DFT results

With DD-r2SCANH with spin-orbit coupling, we obtain for half-Heusler TaIrSn a smallest vertical gap relative to the band gap E_g, both from DD-r2SCANH of 0.81 eV.

With HSE06 hybrid DFT, we obtain for K1 O8 Re2 Tl1 in P21, No. 4 a calculated direct band gap of 4.65 eV.

With r2SCAN meta-GGA, we obtain for Ag1 O6 Pt3 in Cmmm, No. 65 a bulk modulus K of 215 GPa.

With r2SCAN+rVV10, we obtain for LiGa2AsTe2 in Cmc21 a calculated VBM–CBM gap of 0.90 eV.